First-principles data

compound, case, method, remark, calculated Eg(strained) − Eg(unstrained) for the dopant-induced lattice strain alone [eV]
GaSb (F-43m) with 6.25% of the Ga atoms replaced by Sn (1.1×10²¹ cm⁻³), "neutral dopants in a periodic supercell, undoped r2SCAN+rVV10 lattice parameters", r²SCAN, "not checked against measurements; rough, as the carriers share unlike valleys", -0.163
GaSb (F-43m) with S on 6.25% of the Sb sites (1.1×10²¹ cm⁻³), "periodic array of neutral dopants, at the undoped r2SCAN+rVV10 lattice", r²SCAN, "not checked against measurements; rough, as the carriers share unlike valleys", 0.063
GaSb (F-43m) with N on 3.12% of the Sb sites (5.5×10²⁰ cm⁻³), "periodic array of neutral dopants, at the undoped r2SCAN+rVV10 lattice", r²SCAN, not checked against measurements, 0.182